First-principles data

## Ga<sub>2</sub>Ag (P4/mmm)
DFT (r2SCAN) results
second-order elastic constant C<sub>11</sub>: 93.0 GPa
second-order elastic constant C<sub>12</sub>: 56.1 GPa
second-order elastic constant C<sub>13</sub>: 56.8 GPa
second-order elastic constant C<sub>33</sub>: 149 GPa
second-order elastic constant C<sub>44</sub>: 24.4 GPa
second-order elastic constant C<sub>66</sub>: 31.8 GPa